Relaxed structures from a DFT study of these cases:
- N on Si's site with added H near the interface of pseudomorphic Si0.75Ge0.25 on Si(001)
- N on Si's site near the interface of pseudomorphic Si0.75Ge0.25 on Si(001)

They can include metastable forms and reference structures, such as a clean host or a free molecule. Learned potentials proposed many of the starting structures, and made any amorphous part.

A periodic cell (Ge30HNSi209, charge +1, net moment 1 μB), relaxed in r2SCAN:
241
Lattice="12.174 0 0 0 12.174 0 0 0 32.9198" pbc="T T T"
Si 7.928 0.602 0.696
Si 11.575 1.86 0.698
Si 3.05 3.037 0.715
Si 6.691 4.29 0.696
Ge 10.354 5.48 0.721
Si 1.842 6.695 0.716
Si 5.479 7.932 0.712
Ge 9.131 9.141 0.72
Ge 0.638 10.316 0.697
Si 4.278 11.571 0.721
Ge 0.031 0.035 2.095
Si 3.674 1.222 2.089
Ge 7.326 2.447 2.089
Si 10.985 3.639 2.113
Si 2.425 4.858 2.064
Si 6.122 6.115 2.06
Si 9.768 7.318 2.125
Si 1.251 8.495 2.118
Si 4.874 9.748 2.095
Si 8.494 10.985 2.101
Ge 4.267 5.505 3.442
Si 7.929 6.717 3.442
Si 1.881 0.618 3.479
Si 5.487 1.803 3.47
Si 9.18 3.032 3.484
Si 0.625 4.283 3.463
Si 11.601 7.905 3.482
Si 3.062 9.154 3.482
Si 6.688 10.364 3.471
Ge 10.333 11.576 3.511
Si 3.637 7.33 4.845
Si 7.321 8.527 4.794
Si 11.016 9.721 4.844
Si 6.109 0.013 4.856
Si 9.74 1.251 4.909
Ge 1.231 2.446 4.877
Ge 4.892 3.635 4.879
Ge 8.555 4.884 4.856
Si 0.034 6.088 4.856
Si 2.497 10.996 4.851
Si 7.906 0.649 6.243
Si 10.413 5.471 6.244
Si 1.851 6.692 6.229
Ge 5.506 7.897 6.207
Ge 9.166 9.099 6.197
Si 4.292 11.643 6.239
Si 11.558 1.838 6.28
Si 3.058 3.056 6.287
Si 6.73 4.261 6.266
Ge 0.665 10.369 6.255
Si 7.322 2.455 7.639
Si 10.981 3.667 7.646
Si 2.455 4.883 7.618
Si 6.111 6.066 7.623
Si 9.775 7.269 7.594
Si 1.273 8.494 7.618
Ge 4.911 9.792 7.614
Ge 8.566 10.98 7.625
Si 0.032 0.043 7.651
Si 3.696 1.267 7.665
Si 7.957 6.678 8.936
Si 1.868 0.63 9.005
Si 9.142 3.05 9.006
Si 0.649 4.266 8.997
Si 4.288 5.449 8.98
Ge 11.592 7.929 9.001
Si 6.731 10.369 9.014
Si 10.4 11.602 9.024
Si 5.519 1.912 9.05
Ge 3.084 9.118 9.062
Si 8.548 4.907 10.339
Ge 6.136 0.039 10.392
Si 9.748 1.239 10.375
Si 1.286 2.457 10.364
Si 0.089 6.088 10.365
Ge 7.385 8.508 10.364
Si 10.995 9.79 10.393
Si 2.414 10.975 10.387
Si 4.92 3.746 10.465
Ge 3.77 7.212 10.489
Ge 11.612 1.811 11.747
Ge 10.387 5.534 11.712
Si 7.938 0.726 11.789
Si 3.082 3.032 11.775
Si 6.765 4.519 11.814
Si 1.85 6.665 11.805
Si 9.174 9.232 11.754
Si 0.632 10.347 11.771
Ge 4.268 11.5 11.773
Si 5.713 7.705 11.854
N 6.487 6.192 12.849
Si 7.287 2.586 13.142
Si 9.712 7.371 13.072
Si 1.23 8.511 13.12
Si 8.515 11.033 13.143
Si 3.629 1.188 13.15
Ge 10.938 3.665 13.168
Si 2.399 4.823 13.152
Ge 4.932 9.583 13.198
Si 0.013 12.138 13.159
H 5.666 5.911 13.45
Si 7.813 6.674 14.258
Si 1.825 0.565 14.518
Ge 5.463 1.843 14.522
Si 9.087 3.068 14.538
Si 0.606 4.241 14.543
Ge 11.535 7.942 14.509
Si 3.009 9.083 14.547
Si 6.729 10.374 14.542
Si 10.348 11.564 14.508
Si 3.988 5.389 14.742
Si 8.411 4.912 15.796
Si 7.247 8.458 15.787
Ge 9.701 1.214 15.907
Ge 1.207 2.399 15.921
Ge 12.152 6.068 15.926
Si 10.918 9.767 15.908
Si 2.42 10.928 15.892
Si 6.068 12.16 15.914
Si 4.825 3.627 15.976
Si 3.579 7.309 15.965
Si 10.239 5.486 17.231
Si 5.46 7.904 17.246
Si 9.078 9.075 17.208
Si 7.861 0.588 17.294
Si 11.53 1.822 17.311
Si 3.019 3.021 17.339
Si 6.668 4.277 17.264
Si 1.786 6.699 17.348
Si 0.582 10.349 17.264
Si 4.233 11.552 17.263
Si 7.278 2.439 18.628
Si 10.89 3.666 18.615
Si 6.06 6.092 18.634
Si 9.7 7.301 18.624
Si 4.852 9.729 18.621
Si 8.476 10.909 18.605
Si 12.147 12.161 18.645
Si 3.63 1.184 18.662
Si 2.407 4.862 18.672
Si 1.175 8.541 18.663
Si 1.795 0.595 20.013
Si 5.458 1.824 20.002
Si 9.096 3.036 20.001
Si 0.552 4.265 19.993
Si 4.242 5.479 20.01
Si 7.884 6.696 19.999
Si 11.521 7.91 20.002
Si 3.025 9.131 19.997
Si 6.668 10.334 19.997
Si 10.308 11.532 19.977
Si 9.711 1.197 21.344
Si 1.179 2.434 21.352
Si 4.849 3.649 21.365
Si 8.495 4.867 21.36
Si 12.143 6.088 21.364
Si 3.631 7.307 21.365
Si 7.279 8.517 21.367
Si 10.922 9.732 21.367
Si 2.417 10.949 21.37
Si 6.073 12.169 21.357
Si 7.895 0.6 22.722
Si 11.536 1.812 22.714
Si 3.013 3.046 22.714
Si 6.675 4.258 22.727
Si 10.322 5.474 22.725
Si 1.802 6.695 22.721
Si 5.456 7.912 22.729
Si 9.103 9.126 22.732
Si 0.585 10.339 22.722
Si 4.246 11.566 22.722
Si 3.633 1.221 24.078
Si 7.291 2.43 24.083
Si 10.936 3.644 24.079
Si 2.416 4.87 24.082
Si 6.07 6.085 24.088
Si 9.721 7.3 24.09
Si 1.199 8.519 24.087
Si 4.856 9.742 24.087
Si 8.505 10.955 24.092
Si 12.157 12.169 24.082
Si 1.811 0.61 25.442
Si 5.462 1.826 25.441
Si 9.116 3.039 25.447
Si 0.591 4.258 25.442
Si 4.244 5.477 25.445
Si 11.549 7.91 25.45
Si 3.029 9.132 25.444
Si 10.336 11.564 25.45
Si 7.898 6.692 25.451
Si 6.681 10.347 25.451
Si 6.074 0.003 26.808
Si 9.732 1.218 26.813
Si 1.21 2.437 26.807
Si 4.861 3.652 26.806
Si 8.511 4.865 26.811
Si 12.163 6.084 26.809
Si 3.643 7.306 26.804
Si 7.298 8.521 26.81
Si 10.949 9.739 26.811
Si 2.426 10.961 26.806
Si 7.903 0.61 28.17
Si 11.562 1.831 28.174
Si 3.039 3.046 28.169
Si 6.686 4.258 28.172
Si 10.338 5.474 28.171
Si 1.82 6.698 28.167
Si 5.471 7.911 28.165
Si 9.124 9.133 28.173
Si 0.605 10.35 28.169
Si 4.252 11.568 28.171
Si 0.005 0.004 29.53
Si 3.652 1.224 29.536
Si 7.299 2.434 29.536
Si 10.957 3.656 29.541
Si 2.437 4.876 29.529
Si 6.079 6.087 29.53
Si 9.734 7.303 29.529
Si 1.22 8.527 29.53
Si 4.871 9.739 29.524
Si 8.52 10.963 29.534
Si 1.83 0.613 30.897
Si 5.478 1.829 30.905
Si 9.127 3.042 30.897
Si 0.619 4.27 30.896
Si 4.258 5.483 30.901
Si 7.904 6.699 30.888
Si 11.565 7.911 30.883
Si 3.055 9.129 30.892
Si 6.692 10.352 30.892
Si 10.353 11.576 30.889
Si 8.504 4.871 32.244
Si 7.283 8.521 32.248
Si 10.96 9.741 32.227
Si 2.48 10.966 32.245
Si 6.095 0.001 32.265
Si 9.751 1.223 32.265
Si 1.229 2.443 32.259
Si 4.866 3.657 32.267
Si 0.028 6.104 32.253
Si 3.658 7.31 32.27

A periodic cell (Ge30HNSi209, charge -1, net moment 1 μB), relaxed in r2SCAN:
241
Lattice="12.174 0 0 0 12.174 0 0 0 32.9198" pbc="T T T"
Si 7.902 0.617 0.684
Si 11.552 1.869 0.693
Si 3.027 3.05 0.711
Si 6.671 4.305 0.686
Ge 10.337 5.493 0.711
Si 1.822 6.702 0.717
Si 5.461 7.944 0.71
Ge 9.112 9.152 0.717
Ge 0.618 10.324 0.697
Si 4.256 11.583 0.721
Ge 12.171 0.044 2.093
Si 3.642 1.238 2.087
Ge 7.299 2.465 2.079
Si 10.962 3.655 2.103
Si 2.397 4.867 2.068
Si 6.097 6.126 2.058
Si 9.743 7.326 2.122
Si 1.224 8.501 2.12
Si 4.847 9.759 2.096
Si 8.456 11.001 2.088
Ge 4.238 5.523 3.443
Si 7.9 6.736 3.441
Si 1.841 0.646 3.478
Si 5.457 1.831 3.46
Si 9.152 3.067 3.47
Si 0.59 4.298 3.469
Si 11.569 7.915 3.484
Si 3.031 9.172 3.483
Si 6.659 10.383 3.472
Ge 10.283 11.6 3.5
Si 6.077 0.046 4.843
Si 3.6 7.346 4.848
Si 7.285 8.543 4.797
Si 10.947 9.736 4.824
Si 2.455 11.023 4.84
Si 9.708 1.291 4.889
Ge 1.183 2.465 4.897
Ge 4.857 3.655 4.885
Ge 8.518 4.907 4.86
Si 12.165 6.097 4.871
Si 7.878 0.708 6.217
Si 1.813 6.708 6.236
Ge 5.468 7.916 6.212
Ge 9.121 9.103 6.218
Ge 0.586 10.413 6.207
Si 4.253 11.69 6.219
Si 11.492 1.873 6.305
Si 3.018 3.084 6.296
Si 6.692 4.292 6.275
Si 10.363 5.492 6.268
Si 12.153 0.061 7.649
Si 7.29 2.492 7.648
Si 2.424 4.903 7.645
Si 6.065 6.088 7.643
Si 9.701 7.264 7.645
Si 1.165 8.541 7.552
Ge 4.865 9.838 7.576
Ge 8.547 11.044 7.576
Si 3.668 1.301 7.673
Si 10.901 3.695 7.695
Ge 2.953 9.219 8.935
Si 6.707 10.463 8.931
Si 1.818 0.669 8.988
Si 0.598 4.289 9.008
Si 4.255 5.487 9.02
Si 7.877 6.68 9.011
Ge 11.548 7.934 9.01
Si 10.359 11.604 9.033
Si 5.491 1.977 9.065
Si 9.049 3.103 9.088
Ge 3.587 7.359 10.32
Ge 7.313 8.629 10.273
Ge 6.105 0.082 10.371
Si 9.716 1.242 10.383
Si 1.242 2.478 10.364
Si 0.035 6.092 10.394
Si 10.924 9.769 10.42
Si 2.349 11.02 10.362
Si 4.911 3.783 10.535
Si 8.377 4.919 10.512
Si 5.421 8.119 11.573
Ge 10.335 5.502 11.734
Ge 4.192 11.639 11.735
Si 7.946 0.623 11.79
Ge 11.593 1.798 11.751
Si 3.04 3.075 11.759
Si 1.837 6.684 11.787
Si 9.095 9.14 11.771
Si 0.592 10.335 11.761
Si 6.647 4.401 12.144
H 5.858 6.956 12.351
Si 3.616 1.267 13.149
Si 2.63 4.915 13.142
Si 9.516 7.246 13.122
Si 1.173 8.493 13.115
Ge 4.82 9.775 13.138
Si 8.509 10.948 13.149
Si 7.36 2.421 13.177
Ge 11.027 3.669 13.185
Si 0.008 12.122 13.157
N 6.292 5.448 13.619
Si 4.647 5.378 14.425
Si 7.652 6.383 14.415
Si 1.843 0.54 14.504
Ge 5.508 1.756 14.545
Si 0.774 4.268 14.502
Ge 11.444 7.871 14.478
Si 3.004 9.05 14.514
Si 6.705 10.284 14.519
Si 10.352 11.508 14.505
Si 9.166 3.018 14.556
Si 3.78 7.206 15.779
Si 7.247 8.356 15.774
Ge 9.745 1.158 15.915
Ge 1.254 2.389 15.899
Si 4.914 3.603 15.937
Si 8.533 4.807 15.918
Ge 0.037 6.039 15.898
Si 10.929 9.71 15.897
Si 2.437 10.887 15.878
Si 6.093 12.066 15.922
Si 1.939 6.646 17.206
Si 5.486 7.875 17.249
Si 9.087 9.019 17.18
Si 0.607 10.3 17.243
Si 7.889 0.534 17.29
Si 11.583 1.785 17.299
Si 3.092 3.008 17.289
Si 6.728 4.197 17.297
Si 10.354 5.422 17.274
Si 4.25 11.5 17.262
Si 3.672 1.163 18.629
Si 10.959 3.605 18.642
Si 2.46 4.836 18.624
Si 6.101 6.046 18.619
Si 9.747 7.258 18.608
Si 1.268 8.467 18.579
Si 4.872 9.687 18.627
Si 8.507 10.853 18.592
Si 0.015 12.117 18.628
Si 7.314 2.369 18.653
Si 11.596 7.868 19.946
Si 1.838 0.566 19.988
Si 5.485 1.775 20.006
Si 9.139 2.99 20.004
Si 0.623 4.232 19.981
Si 4.279 5.444 19.992
Si 7.925 6.657 19.983
Si 3.051 9.091 19.988
Si 6.697 10.295 19.988
Si 10.343 11.494 19.957
Si 9.745 1.151 21.34
Si 1.226 2.4 21.342
Si 8.526 4.83 21.349
Si 0.007 6.056 21.339
Si 10.977 9.688 21.328
Si 4.876 3.614 21.354
Si 3.66 7.268 21.352
Si 7.312 8.477 21.353
Si 2.446 10.918 21.351
Si 6.098 12.124 21.357
Si 7.922 0.569 22.714
Si 11.57 1.786 22.7
Si 3.045 3.014 22.711
Si 6.701 4.229 22.714
Si 10.354 5.449 22.704
Si 1.829 6.668 22.709
Si 5.484 7.881 22.715
Si 9.146 9.095 22.701
Si 0.614 10.317 22.705
Si 4.268 11.53 22.716
Si 3.656 1.189 24.072
Si 7.311 2.402 24.072
Si 10.959 3.619 24.063
Si 2.434 4.842 24.072
Si 6.089 6.056 24.077
Si 9.745 7.274 24.071
Si 1.22 8.495 24.072
Si 4.875 9.708 24.078
Si 8.533 10.921 24.073
Si 0.006 12.144 24.071
Si 1.828 0.59 25.435
Si 5.481 1.804 25.434
Si 9.133 3.022 25.434
Si 0.606 4.239 25.432
Si 4.259 5.457 25.435
Si 7.916 6.674 25.436
Si 11.566 7.894 25.436
Si 3.044 9.111 25.436
Si 6.701 10.325 25.436
Si 10.353 11.546 25.437
Si 9.741 1.201 26.801
Si 1.217 2.419 26.798
Si 4.869 3.633 26.796
Si 8.521 4.848 26.798
Si 12.171 6.068 26.798
Si 3.65 7.287 26.796
Si 7.307 8.502 26.799
Si 10.959 9.722 26.8
Si 2.436 10.941 26.797
Si 6.088 12.154 26.797
Si 7.908 0.601 28.16
Si 11.565 1.822 28.164
Si 3.042 3.037 28.16
Si 6.69 4.25 28.161
Si 10.343 5.467 28.161
Si 1.823 6.689 28.159
Si 5.476 7.902 28.156
Si 9.129 9.125 28.163
Si 0.61 10.341 28.16
Si 4.258 11.558 28.162
Si 3.648 1.215 29.526
Si 7.295 2.426 29.526
Si 10.954 3.649 29.532
Si 2.433 4.867 29.522
Si 6.076 6.078 29.522
Si 9.731 7.296 29.52
Si 1.218 8.519 29.523
Si 4.868 9.729 29.518
Si 8.517 10.954 29.527
Si 0.002 12.17 29.523
Si 1.822 0.613 30.891
Si 5.467 1.832 30.896
Si 9.118 3.044 30.887
Si 0.611 4.269 30.889
Si 4.25 5.485 30.894
Si 7.897 6.702 30.88
Si 11.559 7.913 30.875
Si 3.047 9.129 30.888
Si 6.685 10.354 30.886
Si 10.346 11.577 30.883
Si 8.49 4.874 32.234
Si 0.016 6.107 32.245
Si 7.269 8.523 32.242
Si 10.946 9.742 32.221
Si 2.465 10.966 32.242
Si 6.075 0.004 32.257
Si 9.734 1.225 32.256
Si 1.212 2.444 32.253
Si 4.849 3.661 32.261
Si 3.643 7.311 32.268

A periodic cell (Ge30HNSi209, charge -1, net moment 1 μB), relaxed in r2SCAN:
241
Lattice="12.174 0 0 0 12.174 0 0 0 32.9198" pbc="T T T"
Si 7.92 0.574 0.694
Si 11.566 1.831 0.697
Si 3.039 3.008 0.713
Si 6.682 4.261 0.693
Ge 10.343 5.449 0.721
Si 1.828 6.66 0.706
Si 5.471 7.9 0.704
Ge 9.125 9.11 0.714
Ge 0.631 10.286 0.691
Si 4.274 11.54 0.713
Ge 0.018 0 2.093
Si 3.666 1.187 2.081
Ge 7.312 2.416 2.091
Si 10.967 3.604 2.117
Si 2.406 4.826 2.063
Si 6.107 6.082 2.058
Si 9.752 7.285 2.126
Si 1.229 8.451 2.107
Si 4.86 9.71 2.086
Si 8.482 10.948 2.095
Ge 4.251 5.464 3.442
Si 7.914 6.678 3.442
Si 1.876 0.575 3.47
Si 5.473 1.763 3.47
Si 9.164 2.989 3.493
Si 0.606 4.248 3.467
Si 11.585 7.865 3.485
Si 3.042 9.095 3.462
Si 6.676 10.316 3.462
Ge 10.322 11.528 3.509
Si 3.617 7.284 4.846
Si 7.3 8.482 4.798
Si 2.47 10.925 4.821
Si 6.091 12.132 4.844
Si 9.723 1.192 4.908
Ge 1.226 2.402 4.864
Ge 4.872 3.594 4.883
Ge 8.535 4.845 4.861
Si 0.008 6.05 4.869
Si 10.99 9.672 4.854
Si 7.887 0.571 6.241
Si 1.833 6.646 6.237
Ge 5.487 7.839 6.213
Ge 9.14 9.041 6.214
Si 4.262 11.553 6.197
Si 11.557 1.78 6.258
Si 3.037 3.016 6.296
Si 6.711 4.214 6.271
Si 10.384 5.432 6.262
Ge 0.65 10.318 6.253
Si 3.652 1.161 7.598
Si 7.311 2.385 7.61
Si 10.984 3.602 7.616
Si 2.442 4.851 7.644
Si 6.087 6.013 7.64
Si 9.718 7.215 7.637
Si 1.251 8.447 7.629
Ge 4.889 9.733 7.616
Si 0.01 12.163 7.649
Ge 8.522 10.901 7.661
Si 5.473 1.773 8.94
Si 1.844 0.595 8.998
Si 9.158 2.973 8.954
Si 0.615 4.236 9.004
Si 4.282 5.392 9.017
Si 7.908 6.591 9.002
Ge 11.562 7.883 9.006
Si 10.382 11.537 9.024
Ge 3.065 9.075 9.072
Si 6.689 10.248 9.069
Si 4.907 3.553 10.336
Si 8.494 4.744 10.31
Si 9.743 1.179 10.357
Si 1.273 2.435 10.366
Si 0.009 6.046 10.39
Si 10.952 9.729 10.409
Si 2.385 10.949 10.387
Ge 6.127 12.151 10.372
Ge 3.735 7.183 10.528
Ge 7.274 8.375 10.496
Ge 11.595 1.793 11.735
Si 3.086 3.056 11.741
Si 6.705 4.177 11.656
Ge 10.28 5.479 11.715
Si 7.964 0.585 11.772
Si 1.788 6.663 11.793
Si 9.132 9.136 11.777
Si 0.595 10.331 11.771
Ge 4.225 11.568 11.762
Si 5.515 7.766 12.088
H 6.227 5.643 12.866
Si 7.353 2.438 13.047
Si 3.627 1.248 13.144
Si 2.589 4.92 13.129
Si 9.54 7.281 13.118
Si 1.169 8.503 13.127
Si 8.518 10.944 13.145
Ge 11.008 3.678 13.164
Ge 4.838 9.73 13.238
Si 0.004 12.136 13.155
N 5.94 6.506 13.518
Si 1.823 0.602 14.501
Ge 5.509 1.886 14.483
Si 9.092 3.102 14.485
Si 0.732 4.304 14.496
Si 4.438 5.716 14.466
Si 7.612 6.782 14.469
Ge 11.437 7.923 14.492
Si 10.334 11.573 14.503
Si 2.941 9.145 14.566
Si 6.702 10.42 14.563
Si 4.926 3.797 15.819
Si 8.406 4.94 15.801
Si 6.07 0.05 15.918
Ge 9.703 1.259 15.881
Ge 1.233 2.452 15.893
Ge 0 6.086 15.898
Si 3.641 7.372 15.919
Si 7.252 8.59 15.917
Si 10.913 9.784 15.904
Si 2.398 10.988 15.906
Si 3.101 3.135 17.215
Si 10.259 5.503 17.206
Si 7.876 0.632 17.292
Si 11.546 1.863 17.28
Si 6.691 4.301 17.27
Si 1.836 6.725 17.285
Si 5.451 7.979 17.295
Si 9.106 9.152 17.264
Si 0.575 10.381 17.262
Si 4.238 11.598 17.256
Si 12.151 0.032 18.629
Si 3.662 1.281 18.59
Si 7.289 2.469 18.635
Si 10.904 3.694 18.602
Si 2.433 4.897 18.628
Si 6.072 6.128 18.627
Si 9.72 7.321 18.611
Si 1.209 8.56 18.624
Si 8.496 10.976 18.635
Si 4.845 9.795 18.651
Si 1.824 0.657 19.958
Si 5.467 1.855 19.992
Si 9.113 3.067 19.995
Si 0.579 4.292 19.96
Si 4.252 5.509 19.995
Si 7.9 6.723 19.989
Si 11.552 7.929 19.973
Si 3.023 9.168 20
Si 6.68 10.377 20.007
Si 10.33 11.585 19.99
Si 1.193 2.466 21.331
Si 12.163 6.109 21.341
Si 10.944 9.754 21.343
Si 2.423 11.004 21.343
Si 6.075 0.03 21.36
Si 9.723 1.236 21.352
Si 4.856 3.678 21.354
Si 8.507 4.894 21.352
Si 3.639 7.334 21.354
Si 7.292 8.543 21.358
Si 7.903 0.627 22.719
Si 11.554 1.842 22.707
Si 3.022 3.066 22.703
Si 6.685 4.277 22.717
Si 10.339 5.495 22.709
Si 1.813 6.714 22.71
Si 5.467 7.93 22.718
Si 9.123 9.146 22.714
Si 0.598 10.372 22.703
Si 4.248 11.589 22.715
Si 12.161 0.016 24.073
Si 3.635 1.239 24.071
Si 7.294 2.45 24.08
Si 10.947 3.666 24.072
Si 2.422 4.885 24.073
Si 6.076 6.101 24.078
Si 9.732 7.317 24.075
Si 1.208 8.542 24.068
Si 4.858 9.757 24.075
Si 8.513 10.97 24.078
Si 1.815 0.618 25.436
Si 5.466 1.835 25.435
Si 9.124 3.05 25.439
Si 0.6 4.269 25.437
Si 4.251 5.484 25.436
Si 7.908 6.701 25.438
Si 11.56 7.923 25.435
Si 3.035 9.14 25.435
Si 6.687 10.355 25.438
Si 10.34 11.575 25.44
Si 6.076 0.005 26.798
Si 9.732 1.223 26.804
Si 1.209 2.442 26.801
Si 4.861 3.656 26.799
Si 8.513 4.871 26.802
Si 12.166 6.093 26.799
Si 3.643 7.309 26.796
Si 7.299 8.525 26.799
Si 10.95 9.745 26.8
Si 2.427 10.964 26.798
Si 7.904 0.607 28.162
Si 11.562 1.827 28.166
Si 3.04 3.041 28.163
Si 6.688 4.254 28.163
Si 10.342 5.473 28.162
Si 1.823 6.695 28.161
Si 5.474 7.906 28.156
Si 9.126 9.13 28.163
Si 0.606 10.346 28.161
Si 4.254 11.563 28.163
Si 3.648 1.214 29.529
Si 7.295 2.426 29.529
Si 10.952 3.648 29.533
Si 2.432 4.867 29.524
Si 6.075 6.077 29.523
Si 9.729 7.295 29.521
Si 1.216 8.518 29.524
Si 4.868 9.729 29.517
Si 8.517 10.954 29.526
Si 0 12.17 29.524
Si 1.827 0.596 30.892
Si 5.474 1.813 30.9
Si 9.123 3.027 30.892
Si 0.613 4.25 30.889
Si 4.255 5.465 30.895
Si 7.902 6.682 30.881
Si 11.562 7.894 30.876
Si 3.052 9.112 30.885
Si 6.691 10.336 30.884
Si 10.35 11.561 30.884
Si 8.494 4.85 32.24
Si 0.014 6.078 32.245
Si 7.276 8.499 32.24
Si 10.953 9.72 32.219
Si 2.473 10.944 32.239
Si 9.742 1.203 32.261
Si 1.219 2.421 32.255
Si 4.856 3.637 32.264
Si 3.648 7.287 32.264
Si 6.09 12.154 32.258
